Simulation summary

clean MgO(100), C atom (in CH3; bonded to 3 H, and to Mg of the surface) of the adsorbed product of the step AlMe3 → AlMe2* + Me*, coverage 0.71 per nm² by PBEsol ΔSCF on r2SCAN+rVV10 geometries (remark: its lab check passed, but had no case like this; the product may have lower forms) → C 1s binding energy (referenced to the vacuum level of the adsorbate-free surface, calibrated to one measured line) 286.06 eV
Ir(cyclo-CCHCHCHCH)(C2H4)2* → Ir(C2H4)2* + cyclo-CCHCHCHCH* on Ir(100) by harmonic transition-state theory on rev-vdW-DF2 (remark: this method missed its lab check on barriers; a bond is so stretched that an adsorbate may be little more than its pieces) → 300 °C reverse rate constant per site at unit coverages, log10(k/s⁻¹) 7.5
α-quartz SiO2(0001) with 9.7 F per nm², after adsorption of 0.7 HF per nm², removal of one surface atom as SiF4(g), 1.44 nm² cell by rev-vdW-DF2//r2SCAN+rVV10 (remark: not checked against measurements; a rebuilt layer, which a real surface needn't reach; an upper bound) → ΔE_rem (minimum over sites found, any ligands supplied by the surface) 1.52 eV
Si-Si bond cleavage in Si(SiH3)F2-SiH3 (a cluster model of silicon) by OH⁻ in aqueous solution, no further explicit waters, etchant at 1 mol/L, associative path by ωB97M-V/SMD//B3LYP-D4 (remark: this method missed its lab check; no saddle was found, so a constrained structure stands in for it; with so few waters the separated reactants lie too high, so the etchant seems too reactive) → activation free energy from the separated reactants to the first transition state (Si–O bond formation) at 25 °C 18.8 kJ mol⁻¹
the transition state of the gas-phase reaction Ru(C2H5)Cp(CO)2 + Si(OH)(OSiH3)3 → Ru(OSi(OSiH3)3)Cp(CO)2 + C2H6, singlet path, step 2 of 2; second reactant: a molecular model of a lone silanol; surface modeled: silica by ωB97X-D3(BJ) → H-C internuclear distance for the bond formed in going from reactants to products 1.12 Å, MBO(H–C) for the bond formed during the reaction 0.81
Cu substituting for Al at the coincidence interface of RuAl(110) with N-terminated TiN(111), one solute atom per 1.64 nm², matched at 13:21 surface cells, rotated by 11.3°, TiN strained by 1.7% and -1.2% by GGA-PBEsol (remark: the same calculation in r2SCAN missed its lab check; an idealized interface, with no sites tried inside the TiN) → solute-induced change in the work of separation per solute atom in the Rice-Wang model, solute on the TiN side after fracture (negative = embrittling) 0.91 eV
In-Ga-Zn oxide (amorphous, 3:1:1 metal atomic ratio), Ga atom (with a share of the trapped electrons; neighbours O at 1.89, 1.91 and 1.93 Å; nearest metal Zn at 2.43 Å; 4.11 Å from the defect) at interstitial H (charge -1; as a hydroxyl; nearest metals In at 2.6 Å, Zn at 2.8 Å, In at 2.8 Å, In at 2.9 Å and In at 3.0 Å) by r2SCAN meta-GGA (remark: not checked against measurements; a learned potential made the glass; it may ionize in a larger cell; metals trap two of the electrons, and in HSE06 such forms are almost never as stable as charge +1; includes a lasting rearrangement of the glass; without the cell's charged background, about 0.2 eV higher per unit of positive charge; with the core hole its sign may differ) → ΔEB(Ga 1s, initial state) with respect to the pristine-film Ga average -0.22 eV, Ga 1s BE shift (initial state only, same atom, defective minus pristine) -0.08 eV
amorphous In-Ga oxide (In:Ga = 1:1), O atom (bonded to 1 In and 2 Ga at 1.83 to 2.14 Å), defect-free, quenched sample 5 by r2SCAN with semicore states (remark: such values missed their lab check; a learned potential made the glass) → ¹⁷O C_Q 5.47 MHz
A-type La2O3, Y_La-Y_La complex, charge -1, spin 1/2, about C1 symmetry, nucleus: Y with 7 O at 2.23 to 2.78 Å, part of the defect, 7.2 Å from the atom with the most spin by r2SCAN on HSE06 geometries (remark: the defect's images may have set the spin's place; the isotropic part lacks core polarization) → ⁸⁹Y Fermi contact coupling a_iso 0.22 MHz, anisotropic ⁸⁹Y hyperfine parameter b (A∥ = a + 2b) 0.02 MHz
amorphous In-Ga-O with In:Ga = 2:1, Ga atom (bonded to 5 O; 2.98 Å from the defect) at interstitial H (charge -1; as H on metal; nearest metals Ga at 1.6 Å, In at 2.1 Å, Ga at 3.0 Å, Ga at 3.1 Å and Ga at 3.4 Å) by HSE06 on r2SCAN geometries (remark: such values missed their lab check; a learned potential made the glass; usually not the lowest form at this charge) → ⁷¹Ga quadrupolar coupling constant C_Q 11.5 MHz
substitutional Ga on an Hf site near the amorphous HfO2/amorphous In3GaZn2O8 interface, 5.8 Å into the amorphous HfO2 from interface 1, at a site bonded to 6 O by HSE06 hybrid DFT (remark: one site in one model; involves a charge at which the stack's own anions bond to each other; this method missed its lab check) → +1/-1 trap level above the valence band edge of amorphous In3GaZn2O8 0.89 eV, conduction band minimum of amorphous In3GaZn2O8 minus the (+1/-1) charge transition level 1.37 eV, +1/-1 trap level above the valence band edge of amorphous HfO2 1.36 eV, conduction band minimum of amorphous HfO2 minus the (+1/-1) charge transition level 4.19 eV
In-Ga-Zn oxide (amorphous, 3:1:2 metal atomic ratio), O atom (bonded to 2 In and 2 Zn; 2.67 Å from the defect) at an O vacancy (charge 0; the missing O was bonded to 3 In and 1 Ga; nearest metals In at 1.9 Å, In at 2.1 Å, In at 2.3 Å, Ga at 2.9 Å and Zn at 3.3 Å) by r2SCAN meta-GGA (remark: not checked against measurements; a learned potential made the glass; with the core hole its sign may differ) → ΔEB(O 1s, initial state) with respect to the pristine-film O average 0.07 eV, O 1s BE shift (initial state only, same atom, defective minus pristine) -0.26 eV
m-HfO2, In_Hf-F_O complex, charge +1, spin 1/2, on the O site with 3 Hf at a mean 2.08 Å, about C1 symmetry, nucleus: O with 2 Hf at 2.04 to 2.10 Å and 1 In at 2.09 Å, 2.81 Å from the atom with the most spin by DD-PBE0 on HSE06 geometries → ¹⁷O hyperfine coupling (Axx + Ayy + Azz)/3 -4.32 MHz, A_dip(¹⁷O) (A∥ = A_iso + 2A_dip) -5.43 MHz, oxygen-17 quadrupole coupling constant (QCC) -2.48 MHz, spin density integrated over the atom's Voronoi cell 0.029 electrons
cluster of 4 Mg atoms on the bare TiC(100) surface, lowest form found, unreacted with the surface by GGA-PBEsol (remark: the same calculation in r2SCAN+rVV10 missed its lab check; a much lower form may have been missed) → island binding energy per atom with respect to well-separated adatoms (> 0 if bound) 0.60 eV, energy required to detach a single atom from the cluster onto the bare surface as an isolated adatom 0.97 eV, energy per metal atom referenced to the bulk phase of the metal 0.14 eV, binding energy per atom relative to free atoms (positive = bound) 1.58 eV, dissociation energy into adsorbed 2-atom and 2-atom clusters 0.97 eV
amorphous In-Ga-Zn oxide (In:Ga:Zn = 4:1:1), H atom (neighbours Zn at 1.60 Å (which has 3 O), In at 1.83 Å (4 O); nearest O at 2.29 and 2.50 Å) at an O vacancy with one H 2.9 Å away (charge -1; as H on metal; the missing O was bonded to 3 In and 1 Zn; the metals nearest to the vacant site are In at 1.9 Å, In at 2.1 Å, Zn at 2.2 Å, In at 2.2 Å and In at 3.6 Å) by r2SCAN meta-GGA (remark: such values missed their lab check, which had only other elements; a learned potential made the glass; it may ionize in a larger cell; metals trap two of the electrons, and in HSE06 such forms are almost never as stable as charge +1) → ²H quadrupole coupling constant C_Q 0.063 MHz, ηQ 0.60
Pbca-phase ZrO2:Mg (Mg on 3.12% of cation sites) with compensating vacancies on 1.56% and further uncompensated vacancies on 1.56% of O sites, stress-free, one quasi-random Zr31MgO62 cell by DFT-LDA (remark: not checked against measurements) → ΔE vs. Pca2_1 -9.5 meV per formula unit
alpha-Al2O3, Y_Al-N_O complex, in its lowest form at each charge by HSE06 hybrid DFT (remark: not checked against measurements) → lowest of the three principal elastic dipole components, charge +1, Fermi level pinned to the VBM (positive = lattice dilation) 17.2 eV, intermediate principal value of the force dipole tensor (elastic dipole, positive for dilation of the crystal) in the +1 charge state, EF at the valence band top 25.3 eV, elastic dipole tensor, max. principal value (q = +1, EF at VBM, > 0 for expansion) 32.3 eV
gas-phase formation of Zr(PH2)Cl3 and HCl from ZrCl4 and PH3 by protonolysis by ωB97X-D3(BJ) → entropy change from separated reactants to the transition state on the singlet potential energy surface at 298 K and 1 bar -127.7 J/(mol K), ΔZPE‡ (singlet, relative to separated reactants) -4.0 kJ mol⁻¹
S diffusion along the coincidence interface of Cu(111) with two sheets of graphene, matched at 12:13 surface cells, rotated by 16.1°, graphene strained by -1.5% and -1.5% by RPBE+D4 (remark: the same calculation in r2SCAN missed its lab check; an idealized interface) → migration barrier of the S_Cu–V_Cu complex in the [-101] direction 0.65 eV, migration barrier of the S_Cu–V_Cu complex in the [1-21] direction 0.65 eV, Em^[-101] (S interstitial/interstitialcy) 0.18 eV, Em^[1-21] (S interstitial/interstitialcy) 0.18 eV
Hf(NH)F2(a) → HfF2(a) + NH(a), HfN(100), Hf/N termination by r2SCAN+rVV10//rev-vdW-DF2 (remark: the same calculation in rev-vdW-DF2 missed its lab check) → forward activation barrier from the adsorbed reactant 2.04 eV
Zr (P63/mmc), F trapped at a vacancy, F next to 5 Zr by r2SCAN+rVV10 on rescaled r2SCAN geometries (remark: not checked against measurements) → interstitial F–vacancy binding energy without zero-point correction (positive = attractive) 0.55 eV, F–vacancy binding energy (relative to interstitial F, positive for attraction, with r2SCAN ZPE correction) 0.55 eV
Si (#227), Zn substituting for Si at the 90° Shockley partial, Burgers vector 1/6⟨112⟩, line along ⟨110⟩, glide plane (111), core structure: glide set, with the double-period reconstruction, one defect per 15.4 Å of line by dielectric-dependent r2SCAN hybrid on r2SCAN geometries (remark: the same calculation in r2SCAN missed its lab check) → defect–dislocation binding energy at midgap EF, q = 0 at the core and q = -1 in the bulk, positive for attraction 0.81 eV
the reaction MoCl5(g) + 13/6 SiH3CH3(g) → MoSi2(s) + 1/6 SiCl3CH3(g) + 2 CH4(g) + 9/2 HCl(g) by CCSD(T) with measured sublimation enthalpies and rev-vdW-DF2's formation energy of the solid → reaction enthalpy at 298 K -3.82 eV
a single Ag adatom on Al(111) under 3% of biaxial tension by GGA-PBEsol (remark: not checked against measurements) → lowest hopping diffusion barrier 0.047 eV, exchange-mechanism migration barrier of the adatom at the surface 0.409 eV
free-standing (011) slab of monoclinic (P21/c) Hf0.5Zr0.5O2 with 8 cation layers, Hf and Zr in alternate planes, with 1 × (O replaced by 2 Cl) on each face per 38 Å² cell by r2SCAN+rVV10 (remark: the same calculation in HSE06 missed its lab check; the k-mesh can miss a band edge) → ionisation energy from the bulk band edge (face with the higher vacuum level) 8.77 eV, IE from the bulk valence band edge (lower-E_vac face) 8.73 eV
amorphous In-Zn-O with In:Zn = 1:5, O atom (bonded to 2 In and 2 Zn; 2.32 Å from the defect) at interstitial H (charge -1; as a hydroxyl; nearest metals Zn at 2.3 Å, Zn at 2.3 Å, Zn at 2.6 Å, In at 2.6 Å and In at 2.6 Å) by r2SCAN meta-GGA (remark: such values missed their lab check; a learned potential made the glass; metals trap two of the electrons, and in HSE06 such forms are almost never as stable as charge +1) → ¹⁷O C_Q 2.23 MHz, ηQ 0.64
Ti5Si3 (#193), Sb_Si by RPBE on r2SCAN geometries (remark: not checked against measurements) → heat of solution of antimony (references: bulk Sb and bulk Si) 1.04 eV
3C-SiC, Si_C, 3C polytype, charge +1, spin 1/2, about Cs symmetry, nucleus: Si with 3 C at 1.85 Å and 1 Si at 2.24 Å, 2.24 Å from the atom with the most spin by PBEsol on HSE06 geometries → spin density integrated over the atom's Voronoi cell 0.106 electrons
TaN (#187), scandium diffusion by exchange with a vacancy, on Ta's site, paired with a vacancy of Ta, rich limits set by the pure elements or spontaneous vacancies, ignoring other compounds by RPBE on r2SCAN geometries (remark: the same calculation in r2SCAN missed its lab check; diffusion in real samples may be far faster) → Ea for diffusion, equilibrium cv, Ta-rich 6.17 eV, Ea for diffusion, equilibrium cv, N-rich 4.28 eV
amorphous In-Zn oxide (In:Zn = 2:1), O atom (neighbours In at 2.14 Å (which has 5 O), In at 2.19 Å (5 O), In at 2.31 Å (4 O), In at 2.54 Å (6 O); 2.1 Å from the defect) at an O vacancy (charge 0; the missing O was bonded to 3 In; nearest metals In at 1.9 Å, In at 2.0 Å, In at 2.5 Å, Zn at 3.0 Å and Zn at 3.1 Å) by r2SCAN ΔSCF (remark: not checked against measurements; a learned potential made the glass) → O 1s binding energy relative to the average for oxygen in the defect-free film 0.08 eV
orthorhombic PbZrO3, B_Zr, in the growth that favours it most, with chemical potentials relative to the elements of -5.11 eV for B and -9.04 eV for Zr by r2SCAN with HSE06 band edges (remark: not checked against measurements) → E_f(q = +1, EF = E_VBM) 1.57 eV, E_f(q = -1, EF = E_VBM) 3.03 eV, E_f(q = -2, EF = E_VBM) 6.86 eV, E_f(q = -3, EF = E_VBM) 10.28 eV, E_f(q = -4, EF = E_VBM) 13.81 eV, formation energy (EF = Eg/2) 1.10 eV
(111) face of bare nickel, ordered monolayer of the sulfonic acid C8H18O3S (R-SO3H → RSO3* + ½ H2, R = octyl), 4.81 molecules per nm², 1 per cell by rev-vdW-DF2 (remark: not checked against measurements) → energy change per molecule on reaction of the gas with the uncoated surface (negative if energy is released) -1.64 eV, SAM formation energy per area vs the unfunctionalized surface and gas-phase precursor (favorable when negative) -7.9 eV/nm², work function of the bare surface 5.36 eV